Calculated properties

Compound, Space group, Functional, Result
La₃InAl₂, P-3m1, DFT-r2SCAN, maximum ρλ over the transport axes 56.6 ×10⁻¹⁶ Ω m²
LaPt3Si2, C2/m, DFT-r2SCAN, maximum ρλ over the transport axes 48.0 ×10⁻¹⁶ Ω m²
Ba₅Ga₂, Ibam, DFT-r2SCAN, maximum ρλ over the transport axes 259 ×10⁻¹⁶ Ω m²; spin polarisation of the current 94 %
NiRhCu₁₄, Amm2, DFT-r2SCAN, maximum ρλ over the transport axes 12.3 ×10⁻¹⁶ Ω m²
NiPt, I41/amd, DFT-r2SCAN, maximum ρλ over the transport axes 8.21 ×10⁻¹⁶ Ω m²; spin polarisation of the current 19 %
Zr₂Rh₄In₃, C2/m, DFT-r2SCAN, maximum ρλ over the transport axes 38.2 ×10⁻¹⁶ Ω m²
SrPdAs, P63/mmc, DFT-r2SCAN, maximum ρλ over the transport axes 92.2 ×10⁻¹⁶ Ω m²
Hf₃Mn₄P₄, Immm, DFT-r2SCAN, maximum ρλ over the transport axes 30.7 ×10⁻¹⁶ Ω m²
Ni4GaSi, Pmc21, DFT-r2SCAN, maximum ρλ over the transport axes 29.7 ×10⁻¹⁶ Ω m²
Ca₂PdSi₂, P4/mbm, DFT-r2SCAN, maximum ρλ over the transport axes 71.8 ×10⁻¹⁶ Ω m²
CoPt₄Cu, P4/mmm, DFT-r2SCAN, maximum ρλ over the transport axes 21.4 ×10⁻¹⁶ Ω m²
CaPdCuP₂, I-4m2, DFT-r2SCAN, maximum ρλ over the transport axes 19.4 ×10⁻¹⁶ Ω m²